Computed values

- tetragonal VAg₂Se₄ (P4̄2m, tetragonal): r²SCAN+rVV10 ε_2^inter(3 eV) 5.3, ε_2^inter(5 eV) 5.6
- rhombohedral CuCo₃Mg₂ (R3̄m, rhombohedral): DFT (r2SCAN) ε′(633 nm) -8.3, imaginary part of the relative permittivity at 633 nm 16
- tetragonal Zn₂CdMgS₄ (I4̄2m, tetragonal): DFT (r2SCAN) Pugh ratio (K/G) 2.69, compressional wave velocity 5.19 km/s, speed of sound (transverse waves) 2.59 km/s, average sound velocity 2.90 km/s, T_D 310 K, minimum lattice contribution to the thermal conductivity 0.74 W/mK
- C7H7I2N (Pbcn): r²SCAN+rVV10 EFG tensor eigenvalue V_zz for N -9.42 ×10²¹ V/m², asymmetry parameter of the electric field gradient at N 0.07, abs(C_Q) for N 4.65 MHz, highest NQR transition frequency for N 3.57 MHz, EFG tensor eigenvalue V_zz for I 107 ×10²¹ V/m², asymmetry parameter of the electric field gradient at I 0.13
- tetragonal Fe₂Nb₃ (P4/mmm, tetragonal): DFT (r2SCAN) 4d-projected local density of states at the Fermi level per eV per niobium atom 0.81, 3d-projected local density of states at the Fermi level per eV per iron atom 0.54
- monoclinic SnCrCsF₆ (Cm, monoclinic): hybrid DFT (HSE06) calculated band-gap energy 4.95 eV
- ScNi (Pnma): DFT (r2SCAN) ε_2^inter(3 eV) 14, ε_2^inter(5 eV) 6.7
- rhombohedral ZrInS₂ (R3m, rhombohedral): DFT (r2SCAN) average Bader charge of In 0.43 e, average Bader charge of Zr 2.04 e, average Bader charge of S -1.24 e
- tetragonal AlAgSiS₄ (I4̄, tetragonal): DFT (r2SCAN) stiffness matrix element C11 65.6 GPa, stiffness matrix element C12 23.3 GPa, stiffness matrix element C13 40.2 GPa, stiffness matrix element C33 62.5 GPa, stiffness matrix element C44 27.1 GPa, stiffness matrix element C66 22.6 GPa
- orthorhombic Ag₂PdCa (Cmcm, orthorhombic): DFT (r2SCAN) EFG tensor eigenvalue V_zz for Ca 1.99 ×10²¹ V/m², asymmetry parameter of the electric field gradient at Ca 0.58, abs(C_Q) for Ca 1.96 MHz, highest NQR transition frequency for Ca 0.405 MHz, EFG tensor eigenvalue V_zz for Pd 7.38 ×10²¹ V/m², asymmetry parameter of the electric field gradient at Pd 0.27
- monoclinic B₂I₄Br₂ (Pm, monoclinic): r²SCAN with spin–orbit coupling valence-band spin-splitting energy 4 meV, conduction-band spin splitting Δ_c 12 meV, conduction-band spin-splitting coefficient α 0.05 eV Å
- monoclinic Ga₄Ca₅ (C2/m, monoclinic): DFT (r2SCAN) ε′(633 nm) -4.9, imaginary part of the relative permittivity at 633 nm 16
- orthorhombic PtMgSi (Pnma, orthorhombic): DFT (r2SCAN) stiffness matrix element C11 156 GPa, stiffness matrix element C12 88.4 GPa, stiffness matrix element C13 107 GPa, stiffness matrix element C22 180 GPa, stiffness matrix element C23 140 GPa, stiffness matrix element C33 203 GPa
- monoclinic Y₆PTe₅ (C2/m, monoclinic): r²SCAN+rVV10 (remark: metallic, and in good metals electrons carry most of the heat) Pugh ratio (K/G) 1.92, compressional wave velocity 4.33 km/s, speed of sound (transverse waves) 2.40 km/s, average sound velocity 2.68 km/s, T_D 262 K, minimum lattice contribution to the thermal conductivity 0.55 W/mK
- tetragonal Fe₅Ti₄Zr (P4/mmm, tetragonal): DFT (r2SCAN) d_NN(Ti–Fe) 2.59 angstrom, d_NN(Zr–Fe) 2.77 angstrom
- cubic TlSr (Pm3̄m, cubic): DFT (r2SCAN) density of states at the Fermi energy 0.52 per eV per atom
- monoclinic C₁₆H₉NO₆ (Pc, monoclinic): r²SCAN+rVV10 energy above hull (E_hull) 335 meV per atom, cohesive energy 5.43 eV atom⁻¹, volumetric mass density 1.65 g/cm³
- tetragonal Sn₃GaMg₄ (P4/mmm, tetragonal): DFT (r2SCAN) (remark: metallic, and in good metals electrons carry most of the heat) Pugh ratio (K/G) 3.89, compressional wave velocity 3.76 km/s, speed of sound (transverse waves) 1.65 km/s, average sound velocity 1.86 km/s, T_D 197 K, minimum lattice contribution to the thermal conductivity 0.50 W/mK
- LaAgZn2 (F-43m): DFT (r2SCAN) L* 83, CIE a* 0.00, yellowness (b*) 15, chroma in the CIE L*a*b* colour space 15
- tetragonal Zn₃La₂Sr (P4/mmm, tetragonal): DFT (r2SCAN) occupation n_5d per La atom 2.8, E_F-referenced center of mass of the occupied La 5d partial DOS -1.56 eV, occupation n_4f per La atom 0.2, E_F-referenced center of mass of the occupied La 4f partial DOS -0.92 eV, occupation n_3d per Zn atom 10, E_F-referenced center of mass of the occupied Zn 3d partial DOS -7.20 eV
- AgCu2MgO2(SeO4)2 (P1): DFT (r2SCAN) bulk modulus K 51 GPa
- rhombohedral Pb₂GeI₆ (R3̄m, rhombohedral): r²SCAN+rVV10 ab-plane effective electron mass 0.28 m_e
- tetragonal Sc₅NS₄ (I4/m, tetragonal): DFT (r2SCAN) ε_2^inter(0.5 eV) 42, ε_2^inter(0.75 eV) 24, ε_2^inter(1 eV) 14, ε_2^inter(1.25 eV) 9.8, ε_2^inter(1.5 eV) 5.7, ε_2^inter(2 eV) 3.3
- monoclinic C₁₈H₁₀Cl₂N₂ (P2₁/c, monoclinic): r²SCAN+rVV10 d_NN(H–N) 1.01 angstrom, d_NN(C–H) 1.08 angstrom, d_NN(C–N) 1.38 angstrom, shortest C–C distance 1.39 angstrom, d_NN(C–Cl) 1.74 angstrom